At the HSE06 + Boltzmann transport with a constant mean free path level, permingeatite (Cu$_{3}$SbSe$_{4}$) (at the r2SCAN equilibrium geometry) (remark: not checked against measurements; its Fermi surface is small, so slight doping could change this greatly) shows a transverse Lorentz-force magnetoresistance Δρ/ρ (mean over three axes, B × MFP = 100 T nm) of 6.3 %, a transverse Lorentz-force magnetoresistance Δρ/ρ (mean over three axes, B × MFP = 1000 T nm) of 240 %, a longitudinal orbital magnetoresistance Δρ/ρ at Bℓ = 100 T nm, averaged over three axes of 3.5 % and a longitudinal orbital magnetoresistance Δρ/ρ at Bℓ = 1000 T nm, averaged over three axes of 23 %. According to HSE06 ΔSCF on r2SCAN geometries, an In atom (with a share of the trapped electrons; neighbours O at 2.05, 2.16, 2.20, 2.31 and 2.42 Å; nearest metal Zn at 2.98 Å; 2.14 Å from the defect) at an O vacancy holding one H (charge -1; as H on metal; the missing O was bonded to 1 In, 1 Ga and 2 Zn; nearest metals In at 1.4 Å, In at 2.1 Å, In at 2.1 Å, Zn at 3.0 Å and Ga at 3.4 Å) in amorphous phase of In-Ga-Zn-O with 4:2:3 cation stoichiometry (remark: not checked against measurements; a learned potential made the glass; metals trap two of the electrons, and in HSE06 such forms are almost never as stable as charge +1; without the cell's charged background, about 0.2 eV higher per unit of positive charge) has an In 3d XPS binding energy shift vs. the mean over In atoms in the defect-free film of -0.52 eV. At the PBEsol level, SrTiO$_{3}$ (perovskite, 4 f.u. cell, 1 Ba in place of Sr) ((111) film clamped to the lattice of SrRuO3, space group Pm, pseudocubic axes a ≤ b ≤ c) (remark: not checked against measurements; functionals disagree on how polar it is; for one orientation of the dopants; omits the quantum motion that keeps real SrTiO3 non-polar; includes local shifts around the defects) shows an average polar displacement of Ti along a of 0.053 Å, an average polar displacement of Ti along b of 0.062 Å and an average polar displacement of Ti along c of 0.062 Å. According to HSE06 + transition-state theory with a kT/h prefactor, a silicon dangling bond back-bonded to three silicon atoms near the interface of SiO$_{2}$ with Si(001) (0.7 Å into the Si from interface 2, total charge +1, reaction: Si-H + H in a bond of the channel → bare Si + H2) (remark: one path at one site in one model; an end point may not be fully relaxed; the reactants have a lower arrangement; this method missed its lab check) has an order of magnitude, log10(k/s⁻¹), of the forward rate with zero-point vibrational energy correction at 125 °C of 5.3 and an order of magnitude, log10(k/s⁻¹), of the forward rate with zero-point vibrational energy correction at 400 °C of 8.7.